According to rev-vdW-DF2, the band of the O-H stretch of hydrogen-bonded OH bonded to Si (2 modes per cell) at the reacting site before the step Hf-O-H* + SiH(NMe2)3 → Hf-O-SiH(NMe2)2* + HNMe2 (earlier: HfCl4 binds at O-H and loses Cl as HCl, then H2O replaces the grafted group's Cl with OH, releasing HCl (three times)) on OH-terminated α-cristobalite SiO2(101) with 4.9 single Si-OH groups per nm² (cell area 1.6 nm²) (remark: not checked against measurements) has an infrared intensity per cell for polarization perpendicular to the surface of 440 km/mol.